crystal & space group & system & theory & remark & result \\
\hline
iridium monosilicide & Pnma & Li interstitial defect & optB86b-vdW on r2SCAN geometries & not checked against measurements & solution energy of Li relative to bulk Li 0.39 eV \\
amorphous ZrO2 & - & one triplet O2 molecule, at one cell's lowest site, centred 1.36 Å from the nearest atom of the undisturbed glass, closest contact O to Zr 2.32 Å & PBE0-D3(BJ) on r2SCAN+rVV10 geometries & not checked against measurements; a learned potential made the glass; bonds of the glass change; the search can miss sites where the gas takes an electron or reacts; the gas is partly an ion, which semilocal DFT favours; some of the gas's spin passes to the glass & solution energy (relative to the free gas, negative if bound) 1.31 eV \\
Ni$_{2}$Al$_{3}$ & P$\bar{3}$m1 & Co substituting for Ni & RPBE on r2SCAN geometries & not checked against measurements & dissolution energy of Co with elemental bulk Co and Ni as reference states 0.36 eV \\
iridium oxide & P4$_{2}$/mnm & V_Ir–Ar complex, 6-fold O-coordinated Ar, E$_{f}$(V_Ir) included, relative to Ar(g) and removed Ir in its elemental phase & r2SCAN & not checked against measurements & solution energy E$_{sol}$ excluding zero-point energy 8.58 eV; solution energy E$_{sol}$ including zero-point energy 8.63 eV \\
amorphous SiOₓ (x = 1.5) containing one interstitial Ni atom & - & defect charge -1, E$_{F}$ at mid-gap, mean over cells (lowest-energy site in each) & HSE06 on r2SCAN geometries & not checked against measurements; the glass is a bond-switching model & insertion energy relative to an isolated Ni atom -0.76 eV \\
additional nickel atom in the amorphous Y$_{2}$Si$_{2}$O$_{7}$ matrix & - & for q = 0, averaged over cells with only the lowest-energy site of each counted & r2SCAN & not checked against measurements; a learned potential made the glass; the glass settled further in some cells & solution energy referenced to bulk Ni 1.98 eV; insertion energy relative to an isolated Ni atom -2.62 eV \\
ditantalum nitride & P$\bar{3}$1m & In substituting for N, lowest-energy inequivalent site & RPBE on r2SCAN geometries & not checked against measurements & defect formation energy of dissolved In, chemical potentials set by bulk In and N$_{2}$ 9.75 eV \\
molybdenum phosphide & P$\bar{6}$m2 & vanadium substituting for Mo & PBEsol on r2SCAN geometries & not checked against measurements & dissolution energy of V with elemental bulk V and Mo as reference states -0.33 eV \\
OsAl & Pm$\bar{3}$m & Sc substituting for Al & PBEsol on r2SCAN geometries & not checked against measurements & dissolution energy of Sc with elemental bulk Sc and Al as reference states 0.15 eV \\
RhSi & Pnma & Sc on Rh's site & RPBE on r2SCAN geometries & not checked against measurements & dissolution energy of Sc with elemental bulk Sc and Rh as reference states 1.19 eV \\
platinum dialuminide & Fm$\bar{3}$m & Rh substituting for Al & r2SCAN & not checked against measurements & dissolution energy of Rh with elemental bulk Rh and Al as reference states 1.32 eV \\
amorphous GeSe & - & one H2O molecule, at one cell's lowest site, centred 3.1 Å from the nearest atom of the undisturbed glass, closest contact O to Ge 3.01 Å & r2SCAN on r2SCAN+rVV10 geometries & not checked against measurements; a learned potential made the glass & solution energy (relative to the free gas, negative if bound) -0.47 eV \\